According to HSE06, SrCa2SnTe4 in P4/mmm, No. 123 has a computed least direct gap of 0.82 eV and a computed band gap with spin-orbit coupling of 0.48 eV. According to HSE06, Zn3GeTe5 in P1 has a computed least direct gap of 1.49 eV and a computed band gap with spin-orbit coupling of 1.09 eV. According to HSE06, SrCaZnBi2 in Cmc2_1, No. 36 has a computed least direct gap of 0.42 eV. According to HSE06, Na2NbI6 in R-3 has a computed least direct gap of 1.14 eV and a computed band gap with spin-orbit coupling of 1.09 eV.